Calculated properties

When GaAl3N3Sb (Amm2, orthorhombic) is calculated with PET-OMat-S (machine-learned potential), the ΔH_f is -0.43 eV per atom. We ran DFT (LDA) on VNbN2 (Pmm2, orthorhombic) (remark: doubtful: it includes the strain energy of another functional's geometry) and found that its ΔH_f is -1.76 eV per atom. When CaSnO2S (P4mm, tetragonal) is calculated with DFT-r2SCAN, the ΔH_f is -2.11 eV per atom. When Ba2ZnIn (P4/mmm, tetragonal) is calculated with DFT-r2SCAN, the ΔH_f is -0.34 eV per atom. When Al4SnSb (P4/mmm, tetragonal) is calculated with revTPSS, the ΔH_f is 0.23 eV per atom. When Ga5N2As3 (Imm2, orthorhombic) is calculated with DFT-r2SCAN, the ΔH_f is -0.31 eV per atom. When Sc4SbGaN2 (P-6m2, hexagonal) is calculated with optB86b-vdW, the ΔH_f is -1.39 eV per atom. When MgPb3SnSe5 (R3m, rhombohedral) is calculated with DFT (LDA), the ΔH_f is -0.61 eV per atom.